DFT results

Calculations on tetragonal VNi5P (P4/mmm, No. 123) with PBEsol yield an electronic DOS in a window of about ±0.4 eV centered on the Fermi energy of 0.962 states/eV per atom, a near-E_F spin polarization of 26.23 % and a largest atomic spin magnetic moment of 0.694 μB.

With optB88-vdW, we obtain for orthorhombic ordered Au2Sn0.5Ge0.5Sb (Imma, No. 74) (remark: doubtful: it includes the strain energy of another functional's geometry) a formation enthalpy of 0.08 eV per atom.

With TM, we obtain for monoclinic ordered Sr0.5Ca0.5LaAgTe3 (Pm, No. 6) a formation enthalpy of -1.29 eV per atom.

With PBEsol, we obtain for the (0001) surface plane of trigonal Ir2Rh (P-3m1, No. 164) (t_film = 19.8 Å) an electronic DOS in a window of about ±0.2 eV centered on the Fermi energy of 1.154 states/eV per atom.

Calculations on tetragonal Cs2TlVSe4 (I-42m, No. 121) with r2SCAN-L yield a computed E_g of 1.74 eV.

With r2SCAN, we obtain for the (0 1 0) surface plane of monoclinic La2ZnRhO6 (P2_1/c, No. 14) (t_film = 11.3 Å) a conduction band minimum below the vacuum level of 5.04 eV.

With LDA, we obtain for a neutral interstitial C atom (C_i) in tetragonal Ti3Co5B2 (P4/mbm, No. 127) (40-atom supercell, elemental reference states) (remark: doubtful: it includes the strain energy of another functional's geometry) an E_form of 0.60 eV.

Calculations on trigonal Ga2BP3 (P3m1, No. 156) with r2SCAN yield an a of 3.648 Å and a lattice parameter c of 9.034 Å.

Calculations on a neutral Hf vacancy defect (v_Hf) (next to 2 Hf, 2 In and 10 Zn) in orthorhombic Hf2Zn3In (Fmmm, No. 69) (36-atom supercell, elemental reference states) with HSE06 (remark: doubtful: it includes the strain energy of another functional's geometry) yield an E_form of 2.33 eV.

With PBEsol, we obtain for a neutral Sc-on-Ca antisite (Sc_Ca) in rhombohedral CaScAu4Al2 (R-3m, No. 166) (periodic cell with 32 atoms) an electronic DOS in a window of about ±0.4 eV centered on the Fermi energy of 0.406 states/eV per atom.

With HSE06, we obtain for the (10-11) surface plane of rhombohedral Ti2Se3 (R-3c, No. 167) (t_film = 7.8 Å) a computed minimum direct band gap of 0.635 eV.

With PBEsol, we obtain for V substituting for Cu in L12 PdCu3 (Pm-3m) (1 in 24) an electronic DOS in a window of about ±0.4 eV centered on the Fermi energy of 0.399 states/eV per atom, a near-E_F spin polarization of 8.32 %, a net μ_spin per cell of 0.572 μB and a largest atomic spin magnetic moment of 0.510 μB.

Calculations on the (110) surface of Hf2Au3Cu (P4mm) (4.9 Å film) with r2SCAN (remark: doubtful) yield an electronic DOS in a window of about ±0.2 eV centered on the Fermi energy of 0.295 states/eV per atom.

With r2SCAN, we obtain for YSn (P21/m) an average volume per atom of 27.5 Å³/atom.

Calculations on a sheet of orthorhombic ordered GaTe0.5Se0.5 (Pnma, No. 62) (2 layers thick) with LDA yield a hole effective mass (harmonic mean over directions) of 1.671 mₑ.

Calculations on tetragonal MgHfBi (P4/nmm, No. 129) with HSE06 yield a computed E_g of 0.00 eV.